DFT results

Compound & System & Functional & Average length of the bonds undergoing the stretching vibration [Å] & Bond-parallel Cartesian force constant k$_∥$ between the two bonded atoms [eV/Å²] & HB length (H...O) [Å] \\
\hline
alpha-cristobalite SiO$_2$ (101) surface carrying 4.9 × 10¹⁴ single silanols/cm² & band of the O-H stretch of hydrogen-bonded OH bonded to Si (the higher in wavenumber of 2 such; one mode per cell) at the reacting site before the step O-Ru(C5H5)(CO)2* + H2O → O-Ru(OH)(CO)2* + CpH (earlier: RuCpEt(CO)2 binds at O-H and loses Et as C2H6), 1.6 nm² supercell & r2SCAN+rVV10 & 0.972 & 45.4 & 2.18 \\